DFT results

At the HSE06-D3(BJ)//r2SCAN+rVV10 level, the reaction O-H* + HfCpCl3 → O-HfCl3* + CpH (HfCpCl3 = trichloro(cyclopentadienyl)hafnium) on methylated amorphous SiO2 as a model for SiOCH, with 2.8 Si–CH3 nm⁻² and 1.4 OH nm⁻² (A = 1.45 nm² per cell) (remark: not checked against measurements; one patch of a glass that a learned potential made; the slab may have a lower form) shows a reaction energy from the separated reactants to the adsorbed products of -0.87 eV, a ΔE_rxn (separated reactants → separated products) of -0.20 eV, an annealed-surface reaction energy, separated reactants to separated products of -0.33 eV and a ΔE_des (gaseous product) of 0.68 eV. According to r2SCAN+rVV10, an inhibitor layer of methoxytrimethylsilane (bound by SiMe3(OMe) + H* → SiC3H9* + CH4O) on amorphous Al2O3 with 7.2 OH per nm² (1.11 nm² cell, 0.9 molecules per nm²) (remark: one patch of a glass that a learned potential made; sensitive to the site; the slab has a lower form; this layer may not form) has a HOMO level of the slab relative to vacuum of -6.45 eV and a lowest unoccupied level of the slab relative to vacuum of -2.31 eV. According to BEEF-vdW on rev-vdW-DF2 geometries, an ordered monolayer of the thiol C12H23F3S (R-SH → RS* + ½ H2, R = 12,12,12-trifluorododecyl) on bare Cu(111) surface (areal density 3.64 nm⁻², 1-molecule supercell) (remark: this kind of calculation missed its lab check; without the metal adatoms that real thiolates bind; such changes were mostly too negative) has a work function shift relative to the uncoated surface of 0.44 eV. According to B2GP-PLYP-D3(BJ)//ωB97X-D3(BJ), gaseous CoF4⁺ (septet, cation of: cobalt tetrafluoride) (remark: a ground state's spin is unsure) has an electronic energy of the singlet relative to the septet of -2.11 eV. According to r2SCAN+rVV10, a freestanding (111)-oriented monoclinic HfO2 (P21/c) thin film with a thickness of 5 cation layers (adsorbate density 5 H2O/49 Å² on each face) (remark: the same calculation in HSE06 missed its lab check; some molecules are loosely bound and turn easily; sensitive to the arrangement of H; the k-mesh can miss a band edge) has a depth of the bulk valence band maximum below the average of the two surface vacuum levels of 5.36 eV. At the transition-state theory on HSE06-D3(BJ)//r2SCAN+rVV10 with a ωB97M-V cluster correction level, the reaction Si2H6(g) → Si2H5* + H* (dissociative adsorption; Si2H5 goes to the Ge atom and H to the Sn atom) at the two atoms of one dimer (bare Ge and bare Sn) on otherwise H-terminated Ge(001)-(2×1) (A = 2.56 nm² per surface cell) (remark: r2SCAN+rVV10 missed its lab check on barriers; a lower path may exist) shows a log10 of the reaction rate per free site in s⁻¹ from the gas at 1 Torr and 300 °C of -4.3, a log10 of the reaction rate per free site in s⁻¹ from the gas at 1 Torr and 400 °C of -3.4, a log10 of the reaction rate per free site in s⁻¹ from the gas at 1 Torr and 500 °C of -2.6, a log10 of the rate coefficient in s⁻¹ for crossing the barrier out of the adsorbed state at 300 °C of 1.7, a log10 of the rate coefficient in s⁻¹ for crossing the barrier out of the adsorbed state at 400 °C of 3.3 and a log10 of the rate coefficient in s⁻¹ for crossing the barrier out of the adsorbed state at 500 °C of 4.5. At the r2SCAN-D4//ωB97X-D3(BJ) level, the gas-phase ion-pair formation e⁻ + CF3COMe → CF3CO⁻ + CH3⁺ + e⁻ (parent molecule: 1,1,1-trifluoroacetone) (remark: not checked against measurements) shows a thermochemical threshold E_th(0 K) of 12.34 eV. According to ωB97M-V/SMD//B3LYP-D4, P–O bond cleavage in PO(OH)2-OPO(OH)2 (phosphosilicate glass model cluster) via acidic hydrolysis with aqueous H3O⁺ (3 additional explicit H₂O, etchant at 1 mol L⁻¹, associative reaction path) (remark: this method missed its lab check; probably too high, as the hydronium must stay beside the bond) has a Gibbs free energy of activation ΔG‡ at 25 °C for the greatest climb from the reactants or any previously reached minimum of 82.3 kJ mol⁻¹, a per-bond log10 TST rate (rate in s⁻¹) for 1 M etchant at T = 25 °C of -1.6 and a log10 k_Eyring (second order, per bond, k in L mol⁻¹ s⁻¹, dilute limit, 25 °C) of -0.5. At the r2SCAN+rVV10 level, wurtzite AlN co-doped with In (12.5% of cation sites) and Y (12.5% of cation sites) (unstressed, disorder represented by a single Al36In6Y6N48 quasirandom cell) shows an average Z*_Born(Al) for directions perpendicular to c of 2.59 e, a mean c-axis Born effective charge of Al of 2.70 e, an average Z*_Born(Y) for directions perpendicular to c of 3.19 e, a mean c-axis Born effective charge of Y of 3.33 e, an average Z*_Born(In) for directions perpendicular to c of 2.68 e and a mean c-axis Born effective charge of In of 3.02 e. According to RPBE//rev-vdW-DF2, ScI* -> Sc* + I* on Al3Sc(111) terminated by both Al and Sc (remark: this method puts whole depositions too far uphill) has a reaction energy with each species adsorbed separately of 0.92 eV. According to rev-vdW-DF2 on r2SCAN+rVV10 geometries, the reaction Al-O + NH3 → Al-NH2 + H-O of one molecule with one Al-O bond in amorphous-phase Zr2Al2O7 (at one 1.79 Å bond selected for low product energy, attacked Al coordinated by 4 O, leaving O by 2 Al and 1 Zr, its other bonds at 112° and 135° to the breaking bond) (remark: barely checked against measurements; a learned potential made the glass; other bonds change too; probably about 0.2 eV too low, to judge by coupled cluster on molecules; the search is unsure in glasses with a metal; the attacked bond doesn't fully break) has a relative TS energy ΔE_TS (w.r.t. the gas-phase reactant and guest-free glass) of 2.10 eV. At the optB88-vdW//rev-vdW-DF2 level, CH2CCHCH(ads) → CH2CCHC(ads) + H(ads) on the Rh(111) surface (remark: the same calculation in rev-vdW-DF2 missed its lab check) shows an activation energy from the adsorbed reactant of 0.58 eV. According to transition-state theory on rev-vdW-DF2//r2SCAN+rVV10, the reaction [C4H9S]* + Hf(NMe2)4 → NMe2* + [C4H9S]Hf(NMe2)3 (Hf(NMe2)4 = tetrakis(dimethylamido)hafnium) at a full inhibitor layer of butanethiol (bound by BuSH → C4H9S* + ½ H2; 6.1 per nm²) on clean Co(0001) surface (1.47 nm² slab cell, gas phase at 10 Pa) (remark: not checked against measurements; a surface atom is drawn up, over an unknown barrier; an inhibitor lifts off the surface, over an unknown barrier; from a constrained structure, not a true saddle; the final products' energy is unknown; with estimated vibrations) has a base-10 logarithm of the per-site net rate in s⁻¹ at 150 °C, assuming no competing reactions of -58.1, a base-10 logarithm of the per-site net rate in s⁻¹ at 250 °C, assuming no competing reactions of -48.1 and a base-10 logarithm of the per-site net rate in s⁻¹ at 350 °C, assuming no competing reactions of -41.2. At the ωB97X-D3(BJ) level, the transition state of the gas-phase abstraction WH2Cp2 + NH2 → WHCp2 + NH3 (doublet path) shows an unsigned imaginary frequency ν_i of 208 cm^-1, a tungsten–nitrogen interatomic distance for the additional bond joining the reactants of 3.51 Å, a MBO of the extra W–N bond between the two reactants of 0.13, an overall charge on the first reactant's atoms by Hirshfeld (stockholder) partitioning of 0.07 e and a net spin population on the first reactant fragment of 0.19. At the optB88-vdW//rev-vdW-DF2 level, the reaction BHOC(CH3)(CHC(CH3)(O))* → acac* + BH* on Ru(0001) (acac: acetylacetonate) (remark: the same calculation in rev-vdW-DF2 missed its lab check) shows an activation energy from the adsorbed reactant of 1.27 eV. According to r2SCAN, an O atom (bonded to 1 In, 1 Ga and 1 Zn; 3.10 Å from the defect) at an O vacancy holding one H (charge -1; as H on metal; the missing O was bonded to 2 In and 1 Zn; nearest metals In at 1.8 Å, In at 1.8 Å, Zn at 2.0 Å, Ga at 3.0 Å and Ga at 3.4 Å) in amorphous InGaZnO4 (cooled at 3 K/ps) (remark: not checked against measurements; a learned potential made the glass; metals trap two of the electrons, and in HSE06 such forms are almost never as stable as charge +1; without the cell's charged background, about 0.2 eV higher per unit of positive charge; with the core hole its sign may differ) has an initial-state O 1s binding energy relative to the average for oxygen in the defect-free film of 0.00 eV and a ΔE_B(O 1s, initial state) with respect to the same site in the defect-free cell of 0.04 eV. According to DD-PBE0 on r2SCAN+rVV10 geometries, Ti-site co-substituted BaTiO3 perovskite (1 Ga + 1 Nb, 8-f.u. cell) (lowest-energy configuration in the search, zero-stress geometry, symmetry Cm) (remark: not checked against measurements) has a calculated band-gap energy of 3.47 eV. At the r2SCAN level, indium and tantalum co-doped tetragonal-phase HfO2 (P42/nmc), at 12.5% and 12.5% of cation sites, respectively (unstressed, disorder represented by a single Hf24In4Ta4O64 quasirandom cell) (remark: the same calculation in r2SCAN+rVV10 missed its lab check; the tetragonal cell is distorted, and is tetragonal only on average) shows a ΔE vs. Pca2_1 of 54.4 meV per formula unit. At the RPBE//r2SCAN+rVV10 level, the reaction SiCl2(g) + H* → SiHCl2* (insertion in a surface bond) at a surface C atom on 4H-SiC (000-1) surface with all dangling bonds capped by H (A = 0.98 nm² per surface cell) (remark: not checked against measurements) shows an adsorption energy prior to reaction, negative for binding of 0.17 eV and a reaction energy from separated reactants to product of -0.90 eV. According to HSE06 (partly with r2SCAN force constants) + T-matrix and Boltzmann transport, substitutional Mo (Mo_{C}) in cubic diamond (C) (-1 charge state with 1 unpaired e⁻, excluding scattering by free carriers) (remark: the same calculation in r2SCAN missed its lab check on dopants that give free carriers; leaves out scattering by the defect's spin or reorientation; rough, as its electronic state depends on the k-points; the force constants are rough) has a threshold defect concentration (10% decrease in lattice thermal conductivity κ_lat, 300 K) of 1.1e+18 cm⁻³ and a threshold defect concentration (50% decrease in lattice thermal conductivity κ_lat, 300 K) of 1.6e+19 cm⁻³. At the HSE06 on r2SCAN geometries level, a Zn atom (neighbours O at 1.97, 1.98, 2.01 and 2.01 Å; nearest metal Zn at 2.87 Å; 5.08 Å from the defect) at an O vacancy (charge +1; the missing O was bonded to 2 Ga and 1 Zn; nearest metals Ga at 1.9 Å, Zn at 2.6 Å, Ga at 2.9 Å, Zn at 3.1 Å and Zn at 3.2 Å) in amorphous In-Ga-Zn oxide (In:Ga:Zn = 1:1:2) (remark: a learned potential made the glass; this form is never the stable one in HSE06) shows a spin-up minus spin-down s-electron count in the atomic PAW sphere of 0.004 electrons, an α minus β p-electron population in the atom's PAW sphere of 0.003 electrons and a net spin of d character in the atom's projector augmented-wave sphere of 0.001 electrons. According to r2SCAN, Ba-substituted polar orthorhombic HfO2 with Ba on 3.12% of cation sites and 1.56% of the O sites vacant to compensate it ((001) layer strained biaxially by +2%, random alloy modelled by a single Hf31BaO63 SQS, no domain walls, long axis as 1 and polarization direction as 3, fluorite taken as the nonpolar reference) (remark: not checked against measurements) has a stiffness matrix element C11 of 159 GPa, a stiffness matrix element C22 of 338 GPa, a stiffness matrix element C33 of 337 GPa, a stiffness matrix element C23 of 93 GPa, a stiffness matrix element C13 of 30 GPa and a stiffness matrix element C12 of 35 GPa. According to rev-vdW-DF2, subsurface interstitial O under the Si-terminated IrSi(011) surface (axes b < a < c, 1.3 O atoms/nm², most stable site up to 2.15 Å deep) has a max. host atom displacement of 0.72 Å and a host strain energy E_strain of 2.11 eV. According to r2SCAN, an O atom (bonded to 2 In and 1 Ga; 3.42 Å from the defect) at an O vacancy (charge +2; the missing O was bonded to 2 In and 1 Ga; nearest metals In at 2.2 Å, In at 2.2 Å, Ga at 2.3 Å, Ga at 3.5 Å and Ga at 3.5 Å) in amorphous In-Ga mixed oxide with a molar In-to-Ga ratio of 1:1 (remark: not checked against measurements; a learned potential made the glass; without the cell's charged background, about 0.2 eV higher per unit of positive charge; with the core hole its sign may differ) has an initial-state O 1s binding energy relative to the average for oxygen in the defect-free film of -0.34 eV and a ΔE_B(O 1s, initial state) with respect to the same site in the defect-free cell of -0.32 eV.